Calculated properties

Task: estimate the r2SCAN result for YBO3 in #63.
Answer: electron occupation of the 4d subshell per yttrium atom 1.1, DOS-weighted average of E − E_VBM over occupied Y 4d states -3.11 eV, electron occupation of the 2p subshell per boron atom 1.0, DOS-weighted average of E − E_VBM over occupied B 2p states -4.26 eV, electron occupation of the 2p subshell per oxygen atom 4.9 and DOS-weighted average of E − E_VBM over occupied O 2p states -2.57 eV

Q: What does r²SCAN+rVV10 give for CsAgUS3 in Cmcm?
A: The zz component of the Cs electric-field-gradient tensor in its principal axis system is 7.67 ×10²¹ V/m², the asymmetry parameter of the electric field gradient at Cs is 0.08, the magnitude of the Cs quadrupole coupling constant is 0.636 MHz, the highest ν_NQR(Cs) is 0.136 MHz, the zz component of the Ag electric-field-gradient tensor in its principal axis system is -3.94 ×10²¹ V/m² and the asymmetry parameter of the electric field gradient at Ag is 0.60.

Task: estimate the r2SCAN result for SrNiGa3 in Cmcm.
Answer: 4d-projected local density of states at the Fermi level per eV per strontium atom 0.27, 3d-projected local density of states at the Fermi level per eV per nickel atom 0.42, 4s-projected local density of states at the Fermi level per eV per gallium atom 0.033 and 4p-projected local density of states at the Fermi level per eV per gallium atom 0.23

Task: estimate the r2SCAN result for ZrNi4Zn in #216.
Answer: interband ε2 at 3 eV 17 and interband ε2 at 5 eV 10

Q: What does r²SCAN+rVV10 give for SrBi2Sb in #123?
A: The interband ε2 at 0.5 eV is 76, the interband ε2 at 0.75 eV is 63, the interband ε2 at 1 eV is 45, the interband ε2 at 1.25 eV is 37, the interband ε2 at 1.5 eV is 33 and the interband ε2 at 2 eV is 15.

Task: estimate the r²SCAN+U+rVV10 result for HgInVCl6 in #5.
Answer: formation enthalpy -1.19 eV per atom

Task: estimate the r2SCAN result for Co8Ge in #139.
Answer: computed band-gap energy 0.00 eV

Q: What does r2SCAN give for Sc4Ni2Rh in R-3m?
A: The shear modulus is 44.9 GPa, the tensile modulus is 117 GPa, the Poisson ratio is 0.30, the density ρ is 5.33 g/cm3, the bulk modulus is 96.7 GPa and the elastic anisotropy index Aᵁ is 1.0.